Computed values

According to PBEsol, a Bi-for-Po substitution in FrLiZnPo₂ (I4̄m2) (1 in 10) has an energy of substitution of 1.47 eV. According to r2SCAN, a neutral O vacancy (5-fold site) in Sr2ScRuO6 (C2/m) (30-atom cell, from the pure elements) (remark: not the ground state) has an E_form of 3.99 eV. At the r2SCAN+rVV10 level, a neutral S vacancy (site 3 of 6) in MoVS₃Se (P3m1) (36-atom cell) shows a density of states within about 0.4 eV of the Fermi energy of 0.196 states/eV per atom, a spin polarisation of the electronic states near the Fermi level of 6.24 %, a total spin magnetic moment of the cell of 7.723 μ_B and a max. atomic spin moment ms of 1.604 μ_B. At the LDA level, Ir₄Sb₃AsS₄ (R3) (remark: doubtful: it includes the strain energy of another functional's geometry) shows a formation enthalpy of -0.62 eV/atom. At the r2SCAN level, ordered Ba₀.₅Sr₁.₅Au₂Sn (C2) shows a formation enthalpy of -0.81 eV/atom. According to HISS, the (100) face of Ba₂OHI (C2/m) (6.1 Å film) has an E_vac − E_CBM of 1.45 eV. At the PBEsol level, a Fe-for-Ni substitution in Co₂NiB (C2) (1 in 8) shows a density of states within about 0.4 eV of the Fermi energy of 1.012 states/eV per atom, a spin polarisation of the electronic states near the Fermi level of -48.13 %, a total spin magnetic moment of the cell of 22.24 μ_B and a max. atomic spin moment ms of 2.133 μ_B. At the PBEsol level, Fe₃CoNi (R3m) (remark: not the ground state) shows a bulk modulus of 142 GPa. At the r2SCAN level, CsAsF₄ (C2) shows a calculated Eg^dir of 5.283 eV. According to r2SCAN, TaRu₃Al₂ (P4/mmm) has an a-axis length of 3.071 Å and a lattice parameter c of 9.020 Å. According to LDA, Ni2ZnSn2Pb2 (Cm) (remark: doubtful: it includes the strain energy of another functional's geometry) has an E_mix (ref. Ni₂ZnSn₄ and Ni₂ZnPb₄, both R3̄m) of 10.99 meV atom⁻¹. According to PBEsol, C substituting for N in Ti4N (Cmmm) (1 in 6) has a density of states within about 0.4 eV of the Fermi energy of 0.949 states/eV per atom.